{"formula": "interstitial H in amorphous In-W-Zn oxide (In:W:Zn = 3:1:2)", "case": "155-atom sample no. 5, Fermi level at the conduction band minimum, against ½H2", "xc": "DFT (r2SCAN)", "remark": "a learned potential made the glass; not checked against measurements", "site-minimum formation energy, charge +1 [eV]": -0.76, "formation energy at the energetically preferred site for net charge -1, taking only the hydride form for the -1 state [eV]": 0.18}
{"formula": "H_i defect in amorphous In-Ga-Sn-Zn oxide (In:Ga:Sn:Zn = 2:1:1:2)", "case": "averaged over samples, E_F at the CBM, relative to ½H2", "xc": "DFT (r2SCAN)", "remark": "a learned potential made the glass; not checked against measurements", "site-minimum formation energy, charge +1 [eV]": -1.36, "formation energy at the energetically preferred site for net charge -1, taking only the hydride form for the -1 state [eV]": 1.13}
{"formula": "amorphous indium germanium oxide (In:Ge = 5:1 in atomic ratio) with interstitial hydrogen", "case": "averaged over samples, E_F at the CBM, relative to ½H2", "xc": "hybrid DFT (HSE06)", "remark": "a learned potential made the glass; not checked against measurements", "site-minimum formation energy, charge +1 [eV]": -1.41, "formation energy at the energetically preferred site for net charge -1, taking only the hydride form for the -1 state [eV]": 1.05}
{"formula": "interstitial H in amorphous In-Ti oxide (In:Ti = 5:1)", "case": "155-atom sample no. 4, Fermi level at the conduction band minimum, against ½H2", "xc": "hybrid DFT (HSE06)", "remark": "a learned potential made the glass; not checked against measurements; includes a lasting rearrangement of the glass", "energy of formation at the most favourable site as a hydroxyl group with two neighbouring trapped electrons (charge -1) [eV]": 0.22}